1. Ta<sub>4</sub>N<sub>3</sub> (space group #139), hydrogen trapped by the nitrogen vacancy, the lowest of the inequivalent N sites: r²SCAN+rVV10 on rescaled r²SCAN geometries (remark: not checked against measurements; a site further from the vacancy may bind it more) common logarithm of the vacancy content per matrix atom that puts half of the H in H–vacancy complexes at 100 °C -1.0, common logarithm of the vacancy content per matrix atom that puts half of the H in H–vacancy complexes at 400 °C -0.8, common logarithm of the vacancy content per matrix atom that puts half of the H in H–vacancy complexes at 800 °C -0.6